{"compound": "TiIrZnAl", "space_group": "F-43m", "method": "r2SCAN", "electron effective mass [m_e]": 1.30}
{"compound": "Y3Au3Bi4", "space_group": "I-43d", "method": "r2SCAN+rVV10", "electron effective mass [m_e]": 0.19}
{"compound": "antimony oxysulfide (Sb2OS2)", "space_group": "Cmc21", "method": "r2SCAN+rVV10", "electron effective mass [m_e]": 0.28}
{"compound": "C13H7F4N", "space_group": "P21", "method": "r2SCAN+rVV10", "electron effective mass [m_e]": 5.60}
{"compound": "Li2B2Se5", "space_group": "C2/c", "method": "r2SCAN", "electron effective mass [m_e]": 0.82}
{"compound": "α-LiAlH4", "space_group": "P21/c", "method": "r2SCAN", "electron effective mass [m_e]": 0.64}
{"compound": "LiSiBO4", "space_group": "I-4", "method": "r2SCAN", "electron effective mass [m_e]": 0.58}
{"compound": "Bi4In2S9", "space_group": "P-3c1", "method": "r2SCAN+rVV10", "electron effective mass [m_e]": 0.30}
{"compound": "Rb2MoBr5Cl", "space_group": "Fmm2", "method": "r2SCAN+U+rVV10", "electron effective mass [m_e]": 1.40}
{"compound": "europium hydride bromide (EuHBr)", "space_group": "P4/nmm", "method": "r2SCAN", "electron effective mass [m_e]": 0.61}
{"compound": "AgZnCrF6", "space_group": "P-31c", "method": "r2SCAN+U", "electron effective mass [m_e]": 0.65}
{"compound": "Li4NBr", "space_group": "R-3m", "method": "r2SCAN", "electron effective mass [m_e]": 0.42}